First-principles data

La4ZnTe3 (space group Cmmm) was studied in r2SCAN+rVV10, where its states at the Fermi level per eV per atom of its element (La 5d) equals 0.69, its states at the Fermi level per eV per atom of its element (La 4f) equals 0.094, its states at the Fermi level per eV per atom of its element (Zn 3d) equals 0.009, its states at the Fermi level per eV per atom of its element (Te 5s) equals 0.005 and its states at the Fermi level per eV per atom of its element (Te 5p) equals 0.071.
Within r²SCAN, SrGe2 (space group R-3m) is found to have a field gradient Vzz (Sr) of -4.38 ×10²¹ V/m², a field gradient's asymmetry (Sr) of 0.00, a quadrupole coupling size (Sr) of 32.3 MHz, a highest NQR line (Sr) of 5.39 MHz, a field gradient Vzz (Ge) of -9.14 ×10²¹ V/m² and a field gradient's asymmetry (Ge) of 0.00.